DFT results

compound & space group & functional & remark & result \\
\hline
Sc8Si5C & I-4 & r²SCAN+D3(BJ) & - & volume per atom 18.3 A^3/atom \\
ZnGa2SiAs4 & #121 & HISS & - & calculated bandgap 2.05 eV \\
VCu2 & Cmcm & LDA & doubtful: it includes the strain energy of another functional's geometry & ΔHf 0.17 eV atom⁻¹ \\
Cr-Cu compound Cr5Cu & #10 & AM05 & - & N(E) within ~0.4 eV of EF 1.000 states/eV per atom \\